First-principles data

When dihafnium silicide [I4/mcm, tetragonal] (Hf excess of 0.2 at.%) is calculated with PBEsol + transition-state theory with r²SCAN vibrations (remark: the same calculation in r2SCAN missed its lab check on diffusion in compounds; a lower path may exist), the E<sub>a</sub> of the formula-unit net-transport diffusivity (not tracer) at 300 °C, ⊥ c is 6.12 eV, the base-10 logarithm of the in-plane (basal) formula-unit diffusion coefficient for net, non-tracer transport, in cm²/s, at 100 °C is -83.2, the base-10 logarithm of the in-plane (basal) formula-unit diffusion coefficient for net, non-tracer transport, in cm²/s, at 300 °C is -54.3 and the base-10 logarithm of the in-plane (basal) formula-unit diffusion coefficient for net, non-tracer transport, in cm²/s, at 400 °C is -46.3. When hafnium disilicide [Cmcm, orthorhombic] (stoichiometric composition) is calculated with PBEsol + transition-state theory with r²SCAN vibrations (remark: the same calculation in r2SCAN missed its lab check on diffusion in compounds; a lower path may exist), the local Arrhenius slope −k<sub>B</sub> ∂ln D/∂(1/T) at 300 °C for net-transport, non-tracer D of whole formula units along c is 4.09 eV, the log10[D<sub>f</sub>.u. (cm² s⁻¹)] for net mass transport, not tracer diffusion, at 100 °C, ∥ c is -55.6, the log10[D<sub>f</sub>.u. (cm² s⁻¹)] for net mass transport, not tracer diffusion, at 300 °C, ∥ c is -36.4 and the log10[D<sub>f</sub>.u. (cm² s⁻¹)] for net mass transport, not tracer diffusion, at 400 °C, ∥ c is -31.0. We ran PBEsol + transition-state theory with r²SCAN vibrations on vanadium trialuminide [I4/mmm, tetragonal] (D0_22 phase at stoichiometry) (remark: the same calculation in r2SCAN missed its lab check on diffusion in compounds; a lower path may exist) and found that its local Arrhenius slope −k<sub>B</sub> ∂ln D/∂(1/T) at 300 °C for net-transport, non-tracer D of whole formula units along c is 4.08 eV, its log10[D<sub>f</sub>.u. (cm² s⁻¹)] for net mass transport, not tracer diffusion, at 100 °C, ∥ c is -54.0, its log10[D<sub>f</sub>.u. (cm² s⁻¹)] for net mass transport, not tracer diffusion, at 300 °C, ∥ c is -34.8 and its log10[D<sub>f</sub>.u. (cm² s⁻¹)] for net mass transport, not tracer diffusion, at 400 °C, ∥ c is -29.4. We ran PBEsol + transition-state theory with r²SCAN vibrations on rhodium monosilicide [Pnma, orthorhombic] (stoichiometric composition) (remark: the same calculation in r2SCAN missed its lab check on diffusion in compounds; a lower path may exist) and found that its local Arrhenius slope −k<sub>B</sub> ∂ln D/∂(1/T) at 300 °C for net-transport, non-tracer D of whole formula units along b is 4.03 eV, its log10 D<sub>b</sub> of whole formula units (D<sub>b</sub> in cm²/s, net transport along b, not tracer) at 100 °C is -53.8, its log10 D<sub>b</sub> of whole formula units (D<sub>b</sub> in cm²/s, net transport along b, not tracer) at 300 °C is -34.8 and its log10 D<sub>b</sub> of whole formula units (D<sub>b</sub> in cm²/s, net transport along b, not tracer) at 400 °C is -29.5. When YSi [Cmcm] (0.2 at.% excess Si) is calculated with RPBE + transition-state theory with r²SCAN vibrations (remark: the same calculation in r2SCAN missed its lab check on diffusion in compounds; a lower path may exist), the local Arrhenius slope −k<sub>B</sub> ∂ln D/∂(1/T) at 300 °C for net-transport, non-tracer D of whole formula units along c is 2.48 eV, the log10[D<sub>f</sub>.u. (cm² s⁻¹)] for net mass transport, not tracer diffusion, at 100 °C, ∥ c is -35.9, the log10[D<sub>f</sub>.u. (cm² s⁻¹)] for net mass transport, not tracer diffusion, at 300 °C, ∥ c is -24.2 and the log10[D<sub>f</sub>.u. (cm² s⁻¹)] for net mass transport, not tracer diffusion, at 400 °C, ∥ c is -21.0. We ran r²SCAN + transition-state theory with r²SCAN vibrations on ZrAl [Cmcm] (stoichiometric crystal) (remark: this method missed its lab check on diffusion in compounds; a lower path may exist) and found that its activation energy for net-transport (non-tracer) diffusion of whole formula units along the a axis at 300 °C is 4.66 eV, its lg(D<sub>∥a</sub>/(cm²/s)) for net, non-tracer transport of complete formula units, T = 100 °C is -63.4, its lg(D<sub>∥a</sub>/(cm²/s)) for net, non-tracer transport of complete formula units, T = 300 °C is -41.5, its lg(D<sub>∥a</sub>/(cm²/s)) for net, non-tracer transport of complete formula units, T = 400 °C is -35.4, its pre-exponential D<sub>0</sub> of the net-transport diffusivity of entire formula units in the a direction (not a tracer diffusivity) is 0.3 cm²/s and its activation volume for net-transport (non-tracer) diffusion of whole formula units along the a axis is 0.97 atomic volumes. When AlHf [Cmcm, orthorhombic] (Al excess of 0.2 at.%) is calculated with PBEsol + transition-state theory with r²SCAN vibrations (remark: the same calculation in r2SCAN missed its lab check on diffusion in compounds; a lower path may exist), the local Arrhenius slope −k<sub>B</sub> ∂ln D/∂(1/T) at 300 °C for net-transport, non-tracer D of whole formula units along c is 3.91 eV, the log10[D<sub>f</sub>.u. (cm² s⁻¹)] for net mass transport, not tracer diffusion, at 100 °C, ∥ c is -55.0, the log10[D<sub>f</sub>.u. (cm² s⁻¹)] for net mass transport, not tracer diffusion, at 300 °C, ∥ c is -36.8 and the log10[D<sub>f</sub>.u. (cm² s⁻¹)] for net mass transport, not tracer diffusion, at 400 °C, ∥ c is -31.7. When scandium monosilicide [Cmcm, orthorhombic] (Sc excess of 0.2 at.%) is calculated with PBEsol + transition-state theory with r²SCAN vibrations (remark: the same calculation in r2SCAN missed its lab check on diffusion in compounds; a lower path may exist), the local Arrhenius slope −k<sub>B</sub> ∂ln D/∂(1/T) at 300 °C for net-transport, non-tracer D of whole formula units along b is 4.62 eV, the log10 D<sub>b</sub> of whole formula units (D<sub>b</sub> in cm²/s, net transport along b, not tracer) at 100 °C is -63.0, the log10 D<sub>b</sub> of whole formula units (D<sub>b</sub> in cm²/s, net transport along b, not tracer) at 300 °C is -41.2 and the log10 D<sub>b</sub> of whole formula units (D<sub>b</sub> in cm²/s, net transport along b, not tracer) at 400 °C is -35.2. We ran PBEsol + transition-state theory with r²SCAN vibrations on titanium monosilicide [Pnma, orthorhombic] (Si excess of 0.2 at.%) (remark: the same calculation in r2SCAN missed its lab check on diffusion in compounds; leaves out a mechanism that could be faster; a lower path may exist) and found that its local Arrhenius slope −k<sub>B</sub> ∂ln D/∂(1/T) at 300 °C for net-transport, non-tracer D of whole formula units along b is 3.80 eV, its log10 D<sub>b</sub> of whole formula units (D<sub>b</sub> in cm²/s, net transport along b, not tracer) at 100 °C is -54.2, its log10 D<sub>b</sub> of whole formula units (D<sub>b</sub> in cm²/s, net transport along b, not tracer) at 300 °C is -36.4 and its log10 D<sub>b</sub> of whole formula units (D<sub>b</sub> in cm²/s, net transport along b, not tracer) at 400 °C is -31.4. When Al<sub>3</sub>Ni<sub>5</sub> [Cmmm, orthorhombic] (0.2 atomic percent excess aluminum, in the setting with a shorter than b) is calculated with r²SCAN + transition-state theory with r²SCAN vibrations (remark: this method missed its lab check on diffusion in compounds; a lower path may exist), the local Arrhenius slope −k<sub>B</sub> ∂ln D/∂(1/T) at 300 °C for net-transport, non-tracer D of whole formula units along b is 3.21 eV, the log10 D<sub>b</sub> of whole formula units (D<sub>b</sub> in cm²/s, net transport along b, not tracer) at 100 °C is -45.9, the log10 D<sub>b</sub> of whole formula units (D<sub>b</sub> in cm²/s, net transport along b, not tracer) at 300 °C is -30.8, the log10 D<sub>b</sub> of whole formula units (D<sub>b</sub> in cm²/s, net transport along b, not tracer) at 400 °C is -26.6, the D<sub>0</sub> for net transport of whole formula units (not tracer), ∥ b is 0.003 cm²/s and the diffusional activation volume, net transport of stoichiometric formula units rather than tracer, b direction is 0.91 atomic volumes. We ran PBEsol + transition-state theory with r²SCAN vibrations on Al<sub>3</sub>Pt<sub>2</sub> [P-3m1, trigonal] (stoichiometric composition) (remark: the same calculation in r2SCAN missed its lab check on diffusion in compounds; a lower path may exist) and found that its local Arrhenius slope −k<sub>B</sub> ∂ln D/∂(1/T) at 300 °C for net-transport, non-tracer D of whole formula units along c is 4.31 eV, its log10[D<sub>f</sub>.u. (cm² s⁻¹)] for net mass transport, not tracer diffusion, at 100 °C, ∥ c is -57.5, its log10[D<sub>f</sub>.u. (cm² s⁻¹)] for net mass transport, not tracer diffusion, at 300 °C, ∥ c is -37.2 and its log10[D<sub>f</sub>.u. (cm² s⁻¹)] for net mass transport, not tracer diffusion, at 400 °C, ∥ c is -31.6. When pentatitanium trisilicide [P6<sub>3</sub>/mcm, hexagonal] (Si excess of 0.2 at.%) is calculated with PBEsol + transition-state theory with r²SCAN vibrations (remark: the same calculation in r2SCAN missed its lab check on diffusion in compounds; a lower path may exist), the E<sub>a</sub> of the formula-unit net-transport diffusivity (not tracer) at 300 °C, ⊥ c is 5.03 eV, the base-10 logarithm of the in-plane (basal) formula-unit diffusion coefficient for net, non-tracer transport, in cm²/s, at 100 °C is -68.8, the base-10 logarithm of the in-plane (basal) formula-unit diffusion coefficient for net, non-tracer transport, in cm²/s, at 300 °C is -45.1 and the base-10 logarithm of the in-plane (basal) formula-unit diffusion coefficient for net, non-tracer transport, in cm²/s, at 400 °C is -38.5. We ran RPBE + transition-state theory with r²SCAN vibrations on dinickel silicide [Pnma, orthorhombic] (stoichiometric composition) (remark: the same calculation in r2SCAN missed its lab check on diffusion in compounds; a lower path may exist) and found that its local Arrhenius slope −k<sub>B</sub> ∂ln D/∂(1/T) at 300 °C for net-transport, non-tracer D of whole formula units along b is 2.52 eV, its log10 D<sub>b</sub> of whole formula units (D<sub>b</sub> in cm²/s, net transport along b, not tracer) at 100 °C is -35.8, its log10 D<sub>b</sub> of whole formula units (D<sub>b</sub> in cm²/s, net transport along b, not tracer) at 300 °C is -24.0 and its log10 D<sub>b</sub> of whole formula units (D<sub>b</sub> in cm²/s, net transport along b, not tracer) at 400 °C is -20.7. When AlRe<sub>2</sub> [I4/mmm, tetragonal] (Re excess of 0.2 at.%) is calculated with RPBE + transition-state theory with r²SCAN vibrations (remark: the same calculation in r2SCAN missed its lab check on diffusion in compounds; the path's top is no true saddle, so the barrier is a little low; a lower path may exist), the local Arrhenius slope −k<sub>B</sub> ∂ln D/∂(1/T) at 300 °C for net-transport, non-tracer D of whole formula units along c is 6.37 eV, the log10[D<sub>f</sub>.u. (cm² s⁻¹)] for net mass transport, not tracer diffusion, at 100 °C, ∥ c is -84.0, the log10[D<sub>f</sub>.u. (cm² s⁻¹)] for net mass transport, not tracer diffusion, at 300 °C, ∥ c is -54.0 and the log10[D<sub>f</sub>.u. (cm² s⁻¹)] for net mass transport, not tracer diffusion, at 400 °C, ∥ c is -45.7. When LuAl<sub>2</sub> [Fd-3m, cubic] (Lu excess of 0.2 at.%) is calculated with RPBE + transition-state theory with r²SCAN vibrations (remark: the same calculation in r2SCAN missed its lab check on diffusion in compounds; a lower path may exist), the activation energy for net-transport (non-tracer) diffusion of whole formula units at 300 °C is 1.71 eV, the lg(D/(cm²/s)) for net, non-tracer transport of entire formula units, T = 100 °C is -27.1, the lg(D/(cm²/s)) for net, non-tracer transport of entire formula units, T = 300 °C is -19.0 and the lg(D/(cm²/s)) for net, non-tracer transport of entire formula units, T = 400 °C is -16.8. We ran PBEsol + transition-state theory with r²SCAN vibrations on ScAl<sub>2</sub> [Fd-3m, cubic] (stoichiometric composition) (remark: the same calculation in r2SCAN missed its lab check on diffusion in compounds; a lower path may exist) and found that its activation energy for net-transport (non-tracer) diffusion of whole formula units at 300 °C is 3.02 eV, its lg(D/(cm²/s)) for net, non-tracer transport of entire formula units, T = 100 °C is -41.5, its lg(D/(cm²/s)) for net, non-tracer transport of entire formula units, T = 300 °C is -27.3 and its lg(D/(cm²/s)) for net, non-tracer transport of entire formula units, T = 400 °C is -23.3. When titanium disilicide [Fddd, orthorhombic] (0.2 at.% Si-rich, lattice parameters ordered a < b < c) is calculated with RPBE + transition-state theory with r²SCAN vibrations (remark: the same calculation in r2SCAN missed its lab check on diffusion in compounds; leaves out a mechanism that could be faster; a lower path may exist), the local Arrhenius slope −k<sub>B</sub> ∂ln D/∂(1/T) at 300 °C for net-transport, non-tracer D of whole formula units along b is 4.00 eV, the log10 D<sub>b</sub> of whole formula units (D<sub>b</sub> in cm²/s, net transport along b, not tracer) at 100 °C is -55.6, the log10 D<sub>b</sub> of whole formula units (D<sub>b</sub> in cm²/s, net transport along b, not tracer) at 300 °C is -36.8 and the log10 D<sub>b</sub> of whole formula units (D<sub>b</sub> in cm²/s, net transport along b, not tracer) at 400 °C is -31.5. We ran RPBE + transition-state theory with r²SCAN vibrations on diplatinum silicide [I4/mmm, tetragonal] (Pt excess of 0.2 at.%) (remark: the same calculation in r2SCAN missed its lab check on diffusion in compounds; a lower path may exist) and found that its E<sub>a</sub> of the formula-unit net-transport diffusivity (not tracer) at 300 °C, ⊥ c is 2.51 eV, its base-10 logarithm of the in-plane (basal) formula-unit diffusion coefficient for net, non-tracer transport, in cm²/s, at 100 °C is -36.4, its base-10 logarithm of the in-plane (basal) formula-unit diffusion coefficient for net, non-tracer transport, in cm²/s, at 300 °C is -24.4 and its base-10 logarithm of the in-plane (basal) formula-unit diffusion coefficient for net, non-tracer transport, in cm²/s, at 400 °C is -21.1. We ran RPBE + transition-state theory with r²SCAN vibrations on NiSi [Pnma] (stoichiometric crystal) (remark: the same calculation in r2SCAN missed its lab check on diffusion in compounds; a lower path may exist) and found that its local Arrhenius slope −k<sub>B</sub> ∂ln D/∂(1/T) at 300 °C for net-transport, non-tracer D of whole formula units along c is 3.03 eV, its log10[D<sub>f</sub>.u. (cm² s⁻¹)] for net mass transport, not tracer diffusion, at 100 °C, ∥ c is -40.0, its log10[D<sub>f</sub>.u. (cm² s⁻¹)] for net mass transport, not tracer diffusion, at 300 °C, ∥ c is -25.7 and its log10[D<sub>f</sub>.u. (cm² s⁻¹)] for net mass transport, not tracer diffusion, at 400 °C, ∥ c is -21.7. When copper dialuminide [I4/mcm, tetragonal] (Al excess of 0.2 at.%) is calculated with r²SCAN + transition-state theory with r²SCAN vibrations (remark: this method missed its lab check on diffusion in compounds; a lower path may exist), the local Arrhenius slope −k<sub>B</sub> ∂ln D/∂(1/T) at 300 °C for net-transport, non-tracer D of whole formula units along c is 1.27 eV, the log10[D<sub>f</sub>.u. (cm² s⁻¹)] for net mass transport, not tracer diffusion, at 100 °C, ∥ c is -21.7, the log10[D<sub>f</sub>.u. (cm² s⁻¹)] for net mass transport, not tracer diffusion, at 300 °C, ∥ c is -15.7, the log10[D<sub>f</sub>.u. (cm² s⁻¹)] for net mass transport, not tracer diffusion, at 400 °C, ∥ c is -14.1, the c-axis Arrhenius prefactor of the net-transport diffusivity of formula units, non-tracer is 3e-05 cm²/s and the ΔV* of the net-transport diffusivity of whole formula units (not tracer), along c is 0.34 atomic volumes. When Al5Mo [R-3c] (stoichiometric crystal) is calculated with r²SCAN + transition-state theory with r²SCAN vibrations (remark: this method missed its lab check on diffusion in compounds; a lower path may exist), the E<sub>a</sub> of the formula-unit net-transport diffusivity (not tracer) at 300 °C, ⊥ c is 4.98 eV, the base-10 logarithm of the in-plane (basal) formula-unit diffusion coefficient for net, non-tracer transport, in cm²/s, at 100 °C is -65.0, the base-10 logarithm of the in-plane (basal) formula-unit diffusion coefficient for net, non-tracer transport, in cm²/s, at 300 °C is -41.5, the base-10 logarithm of the in-plane (basal) formula-unit diffusion coefficient for net, non-tracer transport, in cm²/s, at 400 °C is -35.0, the basal-plane Arrhenius prefactor of the formula-unit diffusivity for net mass transport, non-tracer is 200 cm²/s and the diffusional activation volume, net transport of stoichiometric formula units rather than tracer, in-plane (basal) is 0.51 atomic volumes. When Mo<sub>3</sub>Al<sub>8</sub> [C2/m, monoclinic] (exact stoichiometry, axes chosen so that β = 101°) is calculated with PBEsol + transition-state theory with r²SCAN vibrations (remark: the same calculation in r2SCAN missed its lab check on diffusion in compounds; a lower path may exist), the activation energy for net-transport (non-tracer) diffusion of whole formula units along the a axis at 300 °C is 5.01 eV, the lg(D<sub>∥a</sub>/(cm²/s)) for net, non-tracer transport of complete formula units, T = 100 °C is -65.8, the lg(D<sub>∥a</sub>/(cm²/s)) for net, non-tracer transport of complete formula units, T = 300 °C is -42.3 and the lg(D<sub>∥a</sub>/(cm²/s)) for net, non-tracer transport of complete formula units, T = 400 °C is -35.7. We ran RPBE + transition-state theory with r²SCAN vibrations on AlPd [P2<sub>1</sub>3, cubic] (Al excess of 0.2 at.%) (remark: the same calculation in r2SCAN missed its lab check on diffusion in compounds) and found that its activation energy for net-transport (non-tracer) diffusion of whole formula units at 300 °C is 2.78 eV, its lg(D/(cm²/s)) for net, non-tracer transport of entire formula units, T = 100 °C is -38.1, its lg(D/(cm²/s)) for net, non-tracer transport of entire formula units, T = 300 °C is -25.3 and its lg(D/(cm²/s)) for net, non-tracer transport of entire formula units, T = 400 °C is -21.6. We ran r²SCAN + transition-state theory with r²SCAN vibrations on Al<sub>3</sub>Cu<sub>2</sub> [P-3m1, trigonal] (Al excess of 0.2 at.%) (remark: this method missed its lab check on diffusion in compounds; a lower path may exist) and found that its local Arrhenius slope −k<sub>B</sub> ∂ln D/∂(1/T) at 300 °C for net-transport, non-tracer D of whole formula units along c is 1.48 eV, its log10[D<sub>f</sub>.u. (cm² s⁻¹)] for net mass transport, not tracer diffusion, at 100 °C, ∥ c is -21.5, its log10[D<sub>f</sub>.u. (cm² s⁻¹)] for net mass transport, not tracer diffusion, at 300 °C, ∥ c is -14.7, its log10[D<sub>f</sub>.u. (cm² s⁻¹)] for net mass transport, not tracer diffusion, at 400 °C, ∥ c is -12.7, its c-axis Arrhenius prefactor of the net-transport diffusivity of formula units, non-tracer is 0.02 cm²/s and its ΔV* of the net-transport diffusivity of whole formula units (not tracer), along c is 1.06 atomic volumes.